DFT results

InSc2Se(11-20) (space group R-3m) (t_film = 3.6 Å) was studied in r2SCAN meta-GGA, where its mean distance to the nearest neighbour equals 2.692 Å, its distance between the film's outermost nuclei equals 2.115 Å and its shortest distance between two atoms equals 2.651 Å.

A sheet of C2N2H5Cl (space group Cmc21) (2 layers) was studied in HSE06+D3, where its calculated band gap equals 5.71 eV.

Within r2SCAN meta-GGA, Cu substituting for Co (site 3 of 5) in Co5Pt2Ni (space group R3m) (5% Cu) is found to have a density of states within about 0.4 eV of the Fermi level of 0.932 states/eV per atom, a spin polarisation near the Fermi level of -64.77 %, a net spin moment of the cell of 41.18 μB and a largest spin moment on one atom of 2.072 μB.

Ag substituting for Au in AuCu2 (space group P63/mmc) (25% Ag) was studied in r2SCAN+SOC, where its density of states within about 0.4 eV of the Fermi level equals 0.304 states/eV per atom.

Within r2SCAN meta-GGA, Na_Ba (site 2 of 4) in Ba5CrN5 (space group C2/m) (substitution level 1/20) is found to have a net spin moment of the cell of 1 μB and a largest spin moment on one atom of 0.039 μB.

Within DFT (PBEsol), AuCdCs2O(010) (space group P2_1/m) (t_film = 9.7 Å) is found to have an ionization energy of 2.55 eV.

Y substituting for La (next to 3 S and 3 Se) in La8AsSe4S3 (space group R-3m) (1 in 16) was studied in rMS-RPBEl, where its substitution energy equals 0.49 eV.

Neutral V_W (next to 2 Se, 4 Te and 2 W) in a sheet of ordered WSe0.5Te1.5 (36-atom supercell) was studied in HSE06 hybrid DFT, where its density of states within about 0.4 eV of the Fermi level equals 0.135 states/eV per atom.

Ag_Cu (next to 2 Al, 8 Cu and 2 Ni) in AlCu6Ni (space group P4/mmm) (substitution level 1/24) was studied in r2SCAN meta-GGA, where its lattice constant a equals 3.635 Å, its lattice constant c equals 7.118 Å, its mean distance from the doped site to its 12 nearest neighbours equals 2.609 Å and its change in volume per atom equals 1.671 %.

Ba2MgAu (space group R3m) was studied in DFT (PBEsol), where its elastic constant C13 equals 7.91 GPa, its elastic constant C33 equals 15.23 GPa, its elastic constant C44 equals 5.47 GPa, its Poisson's ratio (Hill average) equals 0.370, its longitudinal speed of sound in a polycrystal equals 2.011 km/s and its transverse speed of sound in a polycrystal equals 0.914 km/s.

Y_La in AuLaSi (space group P-6m2) (substitution level 1/8) was studied in PET-OMAD-S (machine-learned potential), where its substitution energy equals 0.07 eV.

Fe4MnNi (space group Amm2) was studied in r2SCAN meta-GGA (remark: doubtful), where its volume equals 12.0 Å³/atom.

Within vdW-DF3-opt1, selenium(111) (space group Pm-3m) (t_film = 16.1 Å) (remark: doubtful) is found to have a density of states within about 0.2 eV of the Fermi level of 0.577 states/eV per atom.

Within DFT-LDA, a nanosheet of orthorhombic thallous bromide (1-layer slab) is found to have an ionization energy of 5.53 eV.

CdSb2Sr2 (space group Cmc2_1) was studied in r2SCAN+SOC (remark: doubtful: it includes the strain energy of another functional's geometry), where its energy of formation equals -1.04 eV/atom.

Within optPBE-vdW, CaIrTa(101) (space group P4/nmm) (t_film = 3.7 Å) is found to have a density of states within about 0.2 eV of the Fermi level of 1.402 states/eV per atom.

silver orthosilicate(001) (space group P4_2/n) (t_film = 7.0 Å) was studied in r2SCAN meta-GGA, where its surface energy equals 0.74 J/m2.

AlGe2La(001) (space group Cmcm) (t_film = 9.4 Å) was studied in HSE06 hybrid DFT (remark: doubtful), where its density of states within about 0.2 eV of the Fermi level equals 0.213 states/eV per atom.

Na2PtS2(010) (space group Immm) (t_film = 13.2 Å) was studied in mTASK, where its calculated band gap equals 1.23 eV.

Neutral V_Zn (site 2 of 3) in Be3CdS7Zn3 (space group R3m) (42-atom supercell, elemental reference states) was studied in DFT (PBEsol), where its defect formation energy equals 3.82 eV.

NiPd3Pt3Sn (space group Amm2) was studied in SOGGA, where its energy of formation equals -0.23 eV/atom.

Within r2SCAN meta-GGA, neutral Zn_i in Ca2Pt4Sn3Zn (space group P-4m2) (30-atom supercell) is found to have a density of states within about 0.4 eV of the Fermi level of 0.426 states/eV per atom.

The (010) surface of ZrNiGe (space group Pnma) (5.8 Å film) was studied in r2SCAN+rVV10, where its calculated band gap equals 0.00 eV.

CoF8Mg2Zn (space group P-1) was studied in HSE06 hybrid DFT, where its calculated band gap equals 5.27 eV.

Within r2SCAN meta-GGA, HgTe6Zn5 (space group P31m) is found to have a mean electron mass of 0.10 m_e.

AgIn2PSe2 (space group I-4m2) was studied in HSE06 hybrid DFT, where its lattice constant a equals 4.202 Å and its lattice constant c equals 18.61 Å.

Within r2SCAN meta-GGA, Cl6GeRbV(11-20) (space group P312) (t_film = 9.8 Å) (remark: doubtful: the cell isn't fully relaxed) is found to have a net moment of 0.22 μB/atom.

AgS2Y(001) (space group P-42_1m) (t_film = 4.1 Å) was studied in DFT (PBEsol), where its ionization energy equals 6.08 eV.

Co2NiAl3 (space group P3m1) was studied in r2SCAN meta-GGA, where its density of states within about 0.2 eV of the Fermi level equals 0.681 states/eV per atom, its spin polarisation near the Fermi level equals -52.40 % and its largest spin moment on one atom equals 1.695 μB.

Li5N4Re(010) (space group Pmmn) (t_film = 13.4 Å) was studied in r2SCAN meta-GGA, where its ionization energy equals 4.22 eV.

Within SevenNet-l3i5 (machine-learned potential), neutral P_i in Ga6InP7 (space group Imm2) (28-atom supercell, elemental reference states) is found to have a defect formation energy of 2.33 eV.

Within HSE06 hybrid DFT, Al3C3Hf4Nb2 (space group C2/c) is found to have an energy of formation of -0.77 eV/atom.